compound & symmetry & system & functional & result \\
\hline
ordered Cd$_{0.375}$Hg$_{0.625}$Se & No. 6 & Zn$_{\mathrm{Cd}}$ center (site 1 of 3), site fraction 1/6 & HISS & calculated largest E$_{g}$ near the Fermi energy 0.792 eV; calculated HOMO-LUMO gap 0.792 eV \\
AgCsKSb & No. 40 & (110)-oriented surface, t$_{film}$ = 12.8 Å & DFT (r2SCAN) & mean NN distance 3.142 angstrom; slab thickness between the outermost nuclei 12.23 angstrom; shortest interatomic contact 2.653 angstrom \\